According to GGA-PBEsol, an intermetallic Sr2CaAu(110) slab in Pnma (film thickness 9.4 Å) has a density of states within about 0.2 eV of the Fermi energy of 0.923 states/eV per atom. According to vdW-DF-C09, an intermetallic AuZn5(10-10) slab in P-62m (film thickness 8.2 Å) (remark: doubtful) has a density of states within about 0.2 eV of the Fermi energy of 0.313 states/eV per atom. According to GGA-PBEsol, the (100) face of strontium lanthanum silicide (SrLaSi4) in I-4m2 (film thickness 8.7 Å) has a density of states within about 0.2 eV of the Fermi energy of 0.512 states/eV per atom. At the r2SCAN+rVV10 level, the (110) face of vanadium tungsten germanide (VWGe4) in P4/mmm (film thickness 9.3 Å) shows a density of states within about 0.2 eV of the Fermi energy of 0.569 states/eV per atom, a spin polarization around the Fermi energy of 6.69 % and a maximum local spin moment of 2.369 μB. According to r²SCAN, intermetallic Ca3Pd2Au in Cmmm has a density of states within about 0.2 eV of the Fermi energy of 0.291 states/eV per atom. At the LDA level, the (110) surface of IrCoGe2 in P4/mmm (8.2 Å film) shows a density of states within about 0.2 eV of the Fermi energy of 0.682 states/eV per atom and a maximum local spin moment of 0.000 μB. At the r²SCAN level, the (101) face of tantalum cobalt phosphide (Ta4CoP) in P4/mcc (film thickness 3.8 Å) shows a density of states within about 0.2 eV of the Fermi energy of 0.917 states/eV per atom. According to HSEsol, the (110) surface of CuAuSn in F-43m (6.4 Å film) (remark: doubtful) has a density of states within about 0.2 eV of the Fermi energy of 0.301 states/eV per atom.